First-principles data

Q: What does DFT-r2SCAN give for a neutral Y self-interstitial in AlYO3 (space group R32, rhombohedral) (40-atom supercell, elemental reference states)?
A: The formation energy is 3.47 eV.